{"compound": "Ta2AsP", "space_group": "Imm2", "method": "DFT-LDA", "mean density of states in a window of roughly ±0.2 eV centred on EF [states/eV per atom]": 0.143}
{"compound": "rock-salt hafnium monoboride", "method": "optB88-vdW", "mean density of states in a window of roughly ±0.2 eV centred on EF [states/eV per atom]": 0.566, "average Fermi velocity [10⁵ m/s]": 6.689, "Hill shear modulus [GPa]": 90.31, "Hill Young's modulus EH [GPa]": 231.0, "C11 [GPa]": 399.9, "C12 [GPa]": 61.25}
{"compound": "tungsten digermanide", "space_group": "I4/mmm", "system": "at p = 3 GPa", "method": "r²SCAN", "mean density of states in a window of roughly ±0.2 eV centred on EF [states/eV per atom]": 0.196, "average Fermi velocity [10⁵ m/s]": 4.756}
{"compound": "SnTa3", "space_group": "P6_3/mmc", "system": "with the lattice vectors of V3Sn", "method": "GGA-PBE", "mean density of states in a window of roughly ±0.2 eV centred on EF [states/eV per atom]": 0.859}